With r2SCAN, we obtain for BaCaC2O6 (No. 11) a most intense Raman peak of 1097 cm-1, a percentage contribution of the strongest mode to the total integrated Raman intensity of 18, a Raman efficiency of the strongest peak of 30 ×10⁻⁹ per cm per sr, a total Raman scattering efficiency S of 160 ×10⁻⁹ per cm per sr and an average electronic dielectric constant of 2.73.

With r2SCAN, we obtain for MgZrRhAl (F-43m) a most intense Raman peak of 247 cm-1, a percentage contribution of the strongest mode to the total integrated Raman intensity of 75, a Raman efficiency of the strongest peak of 12000 ×10⁻⁹ per cm per sr, a total Raman scattering efficiency S of 16000 ×10⁻⁹ per cm per sr and an average electronic dielectric constant of 20.42.

Calculations on BPS4 (No. 23) with r²SCAN+rVV10 and r²SCAN yield a most intense Raman peak of 459 cm-1, a percentage contribution of the strongest mode to the total integrated Raman intensity of 47, a Raman efficiency of the strongest peak of 1100 ×10⁻⁹ per cm per sr, a total Raman scattering efficiency S of 2300 ×10⁻⁹ per cm per sr and an average electronic dielectric constant of 4.40.

Calculations on HfC2N4 (No. 60) with r2SCAN yield a most intense Raman peak of 2120 cm-1, a percentage contribution of the strongest mode to the total integrated Raman intensity of 20, a Raman efficiency of the strongest peak of 580 ×10⁻⁹ per cm per sr, a total Raman scattering efficiency S of 2900 ×10⁻⁹ per cm per sr and an average electronic dielectric constant of 4.11.